First-principles data

Q: What does HSE03 give for Al4SbAs3 (P2_1, No. 4) (remark: doubtful: it includes the strain energy of another functional's geometry)?
A: The mixing energy relative to AlAs and AlSb in the Pa-3 structure is 20.61 meV/atom.